First-principles data

1. Si dangling bond (backed by two C and one N) with an added Br near the nitrided SiO2/4H-SiC(11-20) interface, Δz = 0.7 Å into 4H-SiC from interface 2: HSE06 (remark: one site in one model; shallow levels aren't counted; a lower structure may be missing) energetically favoured defect charge q throughout the energy gap of 4H-SiC 0.00 e
2. inward diffusion of O at the Ru(10-10) surface, the most weakly bound atom of an adsorbed layer of 14.4 O atoms/nm² (10 per cell), with the others left on the surface, from its most stable site up to 2.15 Å deep to that 2.15 to 4.3 Å deep: rev-vdW-DF2 (remark: not checked against measurements) energy barrier for the entire pathway, neglecting zero-point vibrational energy 2.24 eV, ΔE_ZPE (transition state minus initial state) -0.03 eV, pre-exponential factor k_0 of the rate coefficient at 300 °C 8.7e+12 s⁻¹
3. the reaction CF2O* → CFO* + F* on Ir(100): harmonic transition-state theory on optB88-vdW//rev-vdW-DF2 (remark: the same calculation in rev-vdW-DF2 missed its lab check on barriers) decadic logarithm of the forward rate coefficient in s⁻¹ at 200 °C 11.9, decadic logarithm of the forward rate coefficient in s⁻¹ at 300 °C 11.9, decadic logarithm of the forward rate coefficient in s⁻¹ at 400 °C 12.0, log10(k_rev/s⁻¹) at 300 °C, per site at unit coverages 3.8, log10 of the reactive uptake coefficient per gas-surface collision at T = 300 °C -0.1
4. amorphous SiO2 (low density), reaction Si-O + HCl → Si-Cl + H-O of one molecule with one Si-O bond, a single typical 1.62 Å bond between the attacked Si (bound to 4 O) and the leaving O (bound to 2 Si, bond angle 123°): r²SCAN on r²SCAN+rVV10 geometries (remark: the same calculation in r2SCAN+rVV10 missed its lab check on reaction energies; the glass is a bond-switching model) Δ_rE relative to the infinitely separated molecule and glass, negative if exoergic 1.03 eV
5. RuAl(110)/FE-Hf0.5Zr0.5O2(001) (Pca2_1)/RuAl(110) junction at zero bias (short circuit), 8 cation planes thick, ordered alloy, CsCl-type RuAl strained to the film, abrupt single-domain model, polarization referenced to cubic fluorite, 1/2 H added per outermost cation at the top interface, P pointing toward the top interface: spin-polarized r²SCAN+rVV10 on geometries relaxed without spin (remark: not checked against measurements; includes any change in the interface's reconstruction) uncorrected ΔE_H vs. stoichiometric interface and H2 (0 K) -0.59 eV per H added
6. fragmentation of adsorbed WOF4 into adsorbed WF4 and one oxygen adatom on the Si-terminated (112) face of tetragonal WSi2 with silicon predeposited at an areal density of 14.5 atoms/nm², slab area 1.24 × 10⁻¹⁴ cm² per cell: harmonic transition-state theory on rev-vdW-DF2 (remark: this method missed its lab check on clean surfaces' barriers; an adsorbed state may be short-lived; the search may have missed a lower arrangement of the layer; only an estimate, as no saddle converged; may be too fast, as any rise to the separated fragments isn't counted) decadic logarithm of the forward rate coefficient in s⁻¹ at 200 °C 7.1, decadic logarithm of the forward rate coefficient in s⁻¹ at 300 °C 7.9, decadic logarithm of the forward rate coefficient in s⁻¹ at 400 °C 8.5
7. decomposition of surface-bound Al(CH3)F to surface-bound AlF and CH3 on aluminum-terminated Ni2Al3(10-11): harmonic transition-state theory on optB88-vdW//rev-vdW-DF2 (remark: the same calculation in rev-vdW-DF2 missed its lab check on barriers; the barrier may be too low, as DFT didn't follow the whole path) decadic logarithm of the forward rate coefficient in s⁻¹ at 200 °C 7.8, decadic logarithm of the forward rate coefficient in s⁻¹ at 300 °C 8.7, decadic logarithm of the forward rate coefficient in s⁻¹ at 400 °C 9.3, log10(k_rev/s⁻¹) at 300 °C, per site at unit coverages 5.8
8. vapor-phase ligand metathesis of AlH2F with SiH4 giving AlH3 and SiH3F: transition-state theory with Eckart tunneling on CCSD(T)//ωB97X-D3(BJ) (remark: not checked against measurements) common logarithm of the high-pressure limiting rate coefficient in cm³ molecule⁻¹ s⁻¹ at 100 °C -21.3, common logarithm of the high-pressure limiting rate coefficient in cm³ molecule⁻¹ s⁻¹ at 200 °C -19.5, common logarithm of the high-pressure limiting rate coefficient in cm³ molecule⁻¹ s⁻¹ at 300 °C -18.3, common logarithm of the high-pressure limiting rate coefficient in cm³ molecule⁻¹ s⁻¹ at 400 °C -17.4
9. oxygen vacancy near the a-La2O3/a-SiO2 interface, layer: amorphous La2O3, distance from interface 1: 4.9 Å, bonded atoms: 4 La: HISS (remark: one site in one model; includes a wider rearrangement of the stack; not converged with the cell's size; a lower structure may be missing; the same calculation in HSE06 missed its lab check) spacing of the (q/q−1) and (q+1/q) charge transition levels, U_eff = ε(q/q−1) − ε(q+1/q), at q = +1 0.23 eV
10. gas-phase dissociative ionization e⁻ + VCl3(OSiMe3) → VCl2(OSiMe3)⁺ + Cl + 2 e⁻: PBE0-D3(BJ)//ωB97X-D3(BJ) (remark: not checked against measurements) thermochemical reaction threshold ΔE(0 K) 11.32 eV
11. the gas-phase protolysis Pt(CH3)3Cp + CH3OH → Pt(CH3O)(CH3)3 + CpH: ωB97M-V//ωB97X-D3(BJ) Eckart κ(T) for the highest transition state at T = 100 °C 1, Eckart κ(T) for the highest transition state at T = 200 °C 1, Eckart κ(T) for the highest transition state at T = 300 °C 1, Eckart κ(T) for the highest transition state at T = 400 °C 1
12. single In adatom at a square-microfacet (A-type) step on the Ag(111) surface: transition-state theory on RPBE with r²SCAN+rVV10's prefactor (remark: the same calculation in r2SCAN+rVV10 missed its lab check on barriers; the prefactor is assumed, and may be tenfold off) step-edge exchange rate per path for adatom descent at 25 °C 6.6e+08 s⁻¹, step-edge exchange rate per path for adatom descent at 100 °C 2.8e+09 s⁻¹, step-edge exchange rate per path for adatom descent at 250 °C 1.5e+10 s⁻¹, step-edge exchange rate per path for adatom descent at 400 °C 3.7e+10 s⁻¹
13. (10-14)-oriented CoCl2 surface, top Co atom (originally bonded to 5 Cl) carrying 2 dmae (the surface has 2 Cl fewer; dmae = 2-dimethylaminoethoxide), periodic surface cell, 1.49 nm² in area: r²SCAN+rVV10 Bader charge on Co 1.26 e, total Bader charge of the ligands -1.07 e, Co atom outward displacement -0.17 angstrom, shortest bond length between the Co atom and the surface 2.30 angstrom, number of bonds still linking the Co atom to the surface 3
14. unfunctionalized (10-10) face of ZnO in the wurtzite structure, F atom (in ClF2; bonded to Cl) of reacted ClF3 (split into ClF2 (on O and Zn) and F (on Zn)), adsorbed at an areal density of 0.75/nm²: PBEsol ΔSCF on r²SCAN+rVV10 geometries (remark: its lab check passed, but had no case like this; other products may be lower; less sure, as electrons probably drifted into a level that the hole pulls down) F 1s binding energy (referenced to the vacuum level of the adsorbate-free surface, calibrated to one measured line) 690.18 eV
15. substitutional Co (for Cu) at the Al-terminated θ-CuAl2 (001) ‖ TiN (001) coincidence-site interface, one solute atom per 0.72 nm², with TiN strained 0.3% and 0.3% to fit a 1:4 surface-cell match at 0° rotation: r²SCAN (remark: this method missed its lab check; an idealized interface, with no sites tried inside the TiN) Rice-Wang change in cleavage work per impurity atom (negative when embrittling), impurity left on the TiN side of the cleaved interface 4.70 eV, change in interfacial work of separation ΔW_sep per area, solute on the TiN side after fracture 1.05 J/m²
16. amorphous Ga-Zn-O with Ga:Zn = 1:2, Ga atom (bonded to 4 O; 3.60 Å from the defect) (the higher in coupling of 2 such) at an O vacancy holding one H (charge +1; as H on metal; the missing O was bonded to 1 Ga and 3 Zn; nearest metals Ga at 1.8 Å, Zn at 2.3 Å, Zn at 2.4 Å, Zn at 2.5 Å and Zn at 3.6 Å): HSE06 on r²SCAN geometries (remark: such values missed their lab check; a learned potential made the glass) C_Q(⁷¹Ga) 18.6 MHz
17. bixbyite Y2O3, pair made of a germanium atom occupying an yttrium lattice site and the hydrogen interstitial, charge -1, spin 1/2, on the Y site with 6 O at a mean 2.28 Å, about C1 symmetry, nucleus: O with 1 Ge at 1.92 Å and 3 Y at 2.23 to 2.39 Å, 1.92 Å from the atom with the most spin: HSE06 (remark: this charge is never the stable one) oxygen-17 hyperfine interaction tensor eigenvalue closest to zero 4.33 MHz, ¹⁷O A-tensor eigenvalue of intermediate magnitude 5.14 MHz, ¹⁷O HFC principal value A_ii (greatest in magnitude) -18.8 MHz, core contribution to the ¹⁷O Fermi contact term 5.84 MHz
18. BN (space group F-43m), Zn on B's site, charge 0, spin 1/2, about C3v symmetry, nucleus: N with 4 B at 1.56 to 1.57 Å, 2.38 Å from the atom with the most spin, mean of 3 alike: PBEsol on HSE06 geometries isotropic ¹⁴N hfcc 3.19 MHz, ¹⁴N anisotropic hyperfine constant b (A∥ = a + 2b) 2.74 MHz, e²Qq/h (¹⁴N) 0.27 MHz, net spin within the atom's Voronoi cell 0.043 electrons
19. stepped 4H-SiC(0001) surface with bilayer steps, H-terminated except at the reaction site, reaction AlCl3(g) → AlCl2* + Cl* (dissociative adsorption) at two neighbouring atoms of a step's edge (bare C and bare C), slab model with a 2.62 nm² lateral cell: r²SCAN+rVV10 (remark: this method missed its lab check on barriers; a higher saddle may lie on the way; a spin crossing wasn't calculated; the saddle covers only a later part of the step; the saddle covers only part of the step) reverse activation energy 0.10 eV
20. (0001)-oriented wurtzite Al0.67Sc0.33N between shorted (111)-oriented platinum electrodes, N = 8 cation planes, ordered alloy, minority cation in zigzag chains, fcc Pt strained to the film, abrupt monodomain model, Ru monolayer substituted for the interfacial electrode plane at the top, polarization directed at the top interface: RPBE on r²SCAN+rVV10 geometries (remark: not checked against measurements) shift of the top interface's electron barrier from the unmodified interface's -0.35 eV
21. O vacancy with added 2 H near the interface of amorphous Al2O3 on ZnO(11-20), located in ZnO, interface 1 at a distance of 0.5 Å: r²SCAN (remark: one site in one model; the passivant doesn't stay bonded at the defect; a nearby site is lower; a lower state of another sort isn't counted; the same calculation in HSE06 missed its lab check) ε(+4/+2) − E_VBM, ZnO 0.30 eV
22. Zn at the Rh(111)/3C-SiC(111) coincidence interface with Si-terminated SiC, one solute atom per 0.75 nm², with SiC strained 0.7% and 0.7% to fit a 4:3 surface-cell match at 30° rotation: PBEsol (remark: not checked against measurements; an idealized interface, with no sites tried inside the SiC) solute segregation energy to the lowest-energy site from a substitutional site in bulk Rh (negative if bound) -0.13 eV
23. Si(100)-2×1 saturated with one NH2 and one H per dimer (NH2 groups aligned on one side of the row), band of the wag of NH2 bonded to Si (4 modes per cell), computational cell 1.2 nm² in area: r²SCAN+rVV10 position of the band's lowest-lying mode in the harmonic approximation 528 cm⁻¹, harmonic wavenumber of the highest mode in the band 548 cm⁻¹
24. orthorhombic Hf0.5Zr0.5O2 capacitor with TiN(111) electrodes, O atom (bonded to 2 Ti at 2.14 to 2.33 Å and 3 Zr at 2.22 to 2.37 Å; 2.4 Å from the defect's centre; 1.5 Å outside the electrode's outer plane that the polarization points towards) at a Ti vacancy (in the electrode's outer plane that the polarization points towards) in a stack: LAK ΔSCF on r²SCAN geometries (remark: atoms' shifts narrowly missed their lab check; one small model of the interface; atoms move off their sites; the stack's own moments are left out; the oxide's binding energies are probably too high) O 1s CEBE (zero at E_F, scale calibrated to one measured line) 531.25 eV
25. monoclinic HfO2, pair made of a calcium atom occupying a hafnium lattice site and a vacancy on the oxygen sublattice, 3-fold Hf-coordinated O site, mean distance 2.08 Å, total magnetic moment 1 μB for q = -1 and 0 μB for q = -2, metastable configuration for q = -2: HSE06 (remark: such values missed their lab check) E_rel (q = -1, from the q = -2 geometry) 0.94 eV, Huang–Rhys factor for lattice relaxation after the charge-state change -2 → -1, evaluated in charge state -1 27, 1D effective phonon energy ħΩ, charge -1, -1/-2 CCD 28 meV, E_rel (q = -2, from the q = -1 geometry) 0.87 eV, Huang–Rhys factor for lattice relaxation after the charge-state change -1 → -2, evaluated in charge state -2 25, 1D effective phonon energy ħΩ, charge -2, -1/-2 CCD 27 meV
26. hydrolysis of the Si–O bond in Si(OH)3-OAl(OH)2(H2O) (aluminum silicate cluster model) by water in aqueous solution, associative pathway in pure water, 3 extra explicit H2O: ωB97M-V/SMD//B3LYP-D4 (remark: this method missed its lab check; the metal has fewer neighbors than in many solids, so may react far more easily than its film; the metal may hold too few waters; forms with a further bridge, which can be much lower, were left out) Gibbs free energy of activation ΔG‡ at 25 °C for the greatest climb from the reactants or any previously reached minimum 70.8 kJ mol⁻¹, log10 of the Eyring rate constant per bond (s⁻¹) in pure water at 25 °C 0.4
27. cubic ordered ZnSe0.25S0.75 (space group P-43m), nitrogen atom occupying a selenium lattice site, alloy with ordered site occupancies: DD-RSH-CAM (remark: not converged with the cell's size; a lower state may be missing; a charge may not be stable; this method missed its lab check on levels) zero-phonon line for electron capture in charge state 0 3.20 eV, structural relaxation energy after a defect of charge 0 captures an electron 0.70 eV, mean phonon energy ħω for electron capture at q = 0 30 meV, lower bound on the electron–phonon coupling strength (Huang–Rhys S) for electron capture at defect charge 0 23.4, classical electron capture barrier ΔE_b (initial charge 0) 2.25 eV, free-to-bound emission peak (radiative electron capture, initial q = 0) 2.50 eV
28. monoclinic ZrO2, iridium atom occupying a zirconium lattice site, charge +2, spin 3/2, about C1 symmetry, nucleus: Zr with 7 O at 2.03 to 2.42 Å, 3.4 Å from the atom with the most spin: r²SCAN on HSE06 geometries (remark: hardly checked against measurements for such a metal; the isotropic part lacks core polarization; in a test radical the isotropic part was over 25% off the all-electron value) b(⁹¹Zr) (axial hf coupling, A∥ = a + 2b) -0.80 MHz
29. GaSb (space group F-43m), Mg on Ga's site at the Sb core of the 30° Shockley partial, Burgers vector 1/6⟨112⟩, line along ⟨110⟩, glide plane (111), core structure: glide set, with its core atoms paired along the line, one defect per 17.3 Å of line: r²SCAN distance between Mg and its closest neighboring atom at the core, charge -1 2.77 angstrom, Löwdin Q(Mg), core site, charge state -1 1.35 e, distance r from the core center, most stable site, charge state -1 2.4 angstrom, Voronoi excess volume, before segregation, of its most favourable core site at charge -1 7.0 %
30. amorphous In-Zn-O with In:Zn = 1:1, In atom (bonded to 5 O; 3.54 Å from the defect) at interstitial H (charge -1; as H on metal; nearest metals In at 1.9 Å, Zn at 2.0 Å, In at 2.2 Å, In at 3.0 Å and In at 3.4 Å): LAK on r²SCAN geometries (remark: such values missed their lab check, which had only other elements; a learned potential made the glass; usually not the lowest form at this charge; includes a lasting rearrangement of the glass) C_Q(¹¹⁵In) -298 MHz
31. acetylacetone (enol) adsorbed on bare Ge(111), with adatoms and rest atoms (2×2), molecular adsorbate, areal density 0.60 nm⁻²: RPBE-D3//r²SCAN+rVV10 (remark: the same calculation in r2SCAN+rVV10 missed its lab check) adsorption energy, defined as E(adsorbate/surface) − E(surface) − E(free adsorbate) -0.20 eV
32. MoO2F2(ads) → MoO2F(ads) + F(ads) on Mo(110) at a CH3 precoverage of 7.1 nm⁻², slab area 1.12 × 10⁻¹⁴ cm² per cell: RPBE//rev-vdW-DF2 (remark: the barrier may be too high, as the path starts above the reactants' lowest state; the saddle has no imaginary mode on a rigid slab) activation energy from the adsorbed reactant 1.06 eV, E_TS relative to the gas-phase reactant 0.27 eV, E_TS(covered) − E_TS(clean), both relative to the gas phase 2.30 eV